{"compound": "Lu6Ni2Sn", "space_group": "Immm", "system": "r2SCAN structure, axes a < b < c", "method": "LAK + Boltzmann transport with a constant mean free path", "remark": "not checked against measurements", "orbital contribution to the transverse MR ratio (3-axis avg., B·λ = 100 T·nm) [%]": 4.1, "orbital contribution to the transverse MR ratio (3-axis avg., B·λ = 1000 T·nm) [%]": 100, "orbital LMR at B × MFP = 100 T nm (mean of three axes) [%]": 1.7, "orbital LMR at B × MFP = 1000 T nm (mean of three axes) [%]": 27}
{"compound": "tetragonal HfNi4P2", "space_group": "P42/mnm", "system": "r2SCAN lattice parameters and atomic positions", "method": "r²SCAN with spin–orbit coupling + Boltzmann transport with a constant mean free path", "remark": "not checked against measurements", "orbital contribution to the transverse MR ratio (3-axis avg., B·λ = 100 T·nm) [%]": 2.5, "orbital contribution to the transverse MR ratio (3-axis avg., B·λ = 1000 T·nm) [%]": 58, "orbital LMR at B × MFP = 100 T nm (mean of three axes) [%]": 0.50, "orbital LMR at B × MFP = 1000 T nm (mean of three axes) [%]": 8.9}
{"compound": "Ni2CuSn", "space_group": "Fm-3m", "system": "r2SCAN structure", "method": "r²SCAN with spin–orbit coupling + Boltzmann transport with a constant mean free path", "remark": "not checked against measurements; the lattice has imaginary phonons at 295 K in one or more functionals", "orbital contribution to the transverse MR ratio (3-axis avg., B·λ = 100 T·nm) [%]": 0.56, "orbital contribution to the transverse MR ratio (3-axis avg., B·λ = 1000 T·nm) [%]": 16, "orbital LMR at B × MFP = 100 T nm (mean of three axes) [%]": 0.14, "orbital LMR at B × MFP = 1000 T nm (mean of three axes) [%]": 4.6}
{"compound": "Li3Pb", "space_group": "Fm-3m", "system": "r2SCAN structure", "method": "PBEsol + Boltzmann transport with a constant mean free path", "remark": "not checked against measurements", "orbital contribution to the transverse MR ratio (3-axis avg., B·λ = 100 T·nm) [%]": 0.62, "orbital contribution to the transverse MR ratio (3-axis avg., B·λ = 1000 T·nm) [%]": 23, "orbital LMR at B × MFP = 100 T nm (mean of three axes) [%]": 0.54, "orbital LMR at B × MFP = 1000 T nm (mean of three axes) [%]": 18}